Computed values

When trigonal K2Mg2O7Si2 [P-31m] is calculated with sX-LDA, the theoretical smallest direct gap is 6.703 eV.
When the monoclinic CoPS(010) surface [P21/c] (13.4 Å thick) is calculated with HISS, the theoretical smallest direct gap is 1.404 eV.
When BeCdO2 [I-42d] is calculated with hybrid DFT (HSE06), the theoretical smallest direct gap is 3.029 eV.
When a sheet of Pt4S3Se5 [Pm] (1 layer) is calculated with r²SCAN+D3(BJ), the theoretical smallest direct gap is 1.673 eV.